First-principles data

Formula, Symmetry, Case, Method, Result
gallium mononitride (GaN), -, "Rh_i, charge +2, spin 1/2, about Cs symmetry, nucleus: Ga with 4 N at 1.94 Å, 4.19 Å from the atom with the most spin", DD-PBE0 on HSE06 geometries, e²qQ/h for ⁶⁹Ga 11.9 MHz; Voronoi spin population of the atom 0.025 electrons
β-gallium sesquioxide, "C2/m, #12", "Rh_Ga, charge +2, spin 1, on the Ga site with 6 O at a mean 2.00 Å, about Cs symmetry, nucleus: Ga with 4 O at 1.81 to 1.91 Å, 3.38 Å from the atom with the most spin, mean of 2 alike", HSE, e²qQ/h for ⁶⁹Ga 30.9 MHz; quadrupolar asymmetry parameter η_Q 0.81; Voronoi spin population of the atom 0.001 electrons; N_s↑ − N_s↓ in the atom's PAW sphere -0.001 electrons; d contribution to the site's PAW-sphere spin magnetisation 0.003 electrons